Golden-rule ionisation rates on PBE orbitals with energies corrected to HSE06 gives 12 um 2H-GaN with 5E15/cm3 doping a hole-initiated impact ionisation threshold (E$_{th}$,h) of 4.49 eV.